MgCsRbCl4 (space group I4mm); rSCAN; ΔHf: -2.2 eV per atom
IrZnGa (space group P-62m); PET-OMat-S (machine-learned potential); ΔHf: -0.3 eV per atom
MgBaS2 (space group Cmcm); PET-OMat-S (machine-learned potential); ΔHf: -1.7 eV per atom
Ir3FeRb2As4 (space group C222); PET-OMat-S (machine-learned potential); ΔHf: -0.4 eV per atom
V2Nb3CN4 (space group P3m1); PBEsol; ΔHf: -1.1 eV per atom
Zn4BeSe5 (space group I-4); MACE-MPA-0 (machine-learned potential); ΔHf: -0.7 eV per atom
Ca2SrO3 (space group P-3m1); LDA; ΔHf: -3.2 eV per atom
W2VSi2 (space group P4/mbm); SevenNet-0 (machine-learned potential); ΔHf: -0.2 eV per atom
AuAgLa2 (space group R-3m); r²SCAN; ΔHf: -0.4 eV per atom
BeZn3Te2S2 (space group C2); r2SCAN+D3(BJ) (remark: doubtful: it includes the strain energy of another functional's geometry); ΔHf: -0.7 eV per atom
CrRbS2 (space group R3m); PBEsol; ΔHf: -0.9 eV per atom
Mo5Ti (space group Cmmm); PET-OMat-S (machine-learned potential); ΔHf: -0.1 eV per atom
AgAuIn2S4 (space group I-4); GAM; ΔHf: -0.3 eV per atom
In3Ga2Al2Sb7 (space group R3m); PBEsol; ΔHf: -0.1 eV per atom
TiNbAgAl5 (space group P4/mmm); r²SCAN; ΔHf: -0.2 eV per atom
Al2HgTe4 (space group P-42m); PET-MAD-S 1.6 (machine-learned potential); ΔHf: -0.5 eV per atom
MgAs2O6 (space group P-31m); vdW-DF-C09; ΔHf: -1.7 eV per atom
TaHf3N (space group Pm-3m); SCAN (remark: doubtful: it includes the strain energy of another functional's geometry); ΔHf: -0.8 eV per atom
SrScIr4 (space group F-43m); HSE06; ΔHf: -0.5 eV per atom
RhNa2O2F (space group P-3m1); PBEsol; ΔHf: -1.7 eV per atom
ScBrI2 (space group C2/m); r2SCAN+D3(BJ); ΔHf: -1.8 eV per atom
AgCuAl (space group I4mm); HSE06; ΔHf: -0.1 eV per atom
ZnPt2Y2 (space group Immm); LDA (remark: doubtful: it includes the strain energy of another functional's geometry); ΔHf: -1.0 eV per atom
Rb3CsTe2 (space group P-4m2); PBEsol; ΔHf: -1.0 eV per atom